Computed values

r²SCAN+rVV10 gives the reaction Mo(CO)6 → Mo(CO)5* + CO* at a full inhibitor layer of hexafluoroacetylacetone (enol) (bound by Hhfac → C5HO2F6* + ½ H2; 2.8 per nm²), less one molecule per cell, on bare TiN(100) slab (A = 1.78 nm² per cell) (remark: its electronic state is in doubt) a reacting Mo···C separation at the transition state of 2.70 Å and a reacting C···Ti separation at the transition state of 2.88 Å.